{"formula": "InGaAl2O6", "sg": "R3", "xc": "r²SCAN", "electron effective mass [m_e]": 0.31}
{"formula": "MoN", "sg": "P6₃/mmc, No. 194", "case": "+1.6% (0001) biaxial strain", "xc": "PET-OMat-S (machine-learned potential)", "energy relative to the unstrained cell [meV/atom]": 10.69, "mean in-plane stress, positive in tension [GPa]": 10.33}
{"formula": "Co₅Cu", "sg": "P3̄m1, No. 164", "case": "-1.6% (0001) biaxial strain", "xc": "GGA-PBE", "strain normal to the (0001) plane [%]": 0.925}
{"formula": "TiBiSc₂O₆", "sg": "R3, No. 146", "case": "in the unit cell of TiBiFe₂O₆", "xc": "GGA-PBE", "largest spin moment on one atom [μB]": 0.166}
{"formula": "Mn4Ni3Pd", "sg": "Im-3m", "case": "at 8 GPa", "xc": "LDA", "density of states within about 0.4 eV of the Fermi level [states/eV per atom]": 0.907, "largest spin moment on one atom [μB]": 2.914}
{"formula": "Sc6InN7", "sg": "Immm", "case": "-3% uniaxial strain along [010]", "xc": "PET-MAD-S 1.6 (machine-learned potential)", "volume [Å³/atom]": 11.3}
{"formula": "Mo₃Fe₂B", "sg": "P4₁32, No. 213", "xc": "GGA-PBE", "formation energy [eV/atom]": 0.07}
{"formula": "BiP₆", "sg": "C2/m, No. 12", "xc": "GGA-PBEsol", "density [g/cm³]": 5.095, "mean distance to the nearest neighbour [Å]": 2.361, "lattice constant a [Å]": 10.72, "lattice constant b [Å]": 3.486, "lattice constant c [Å]": 8.475, "β of the conventional cell [°]": 125.7}